LDA predicts that Ti$_{2}$MoN$_{3}$ (space group #164) (3 GPa) has a calculated band-gap energy of 0.00 eV.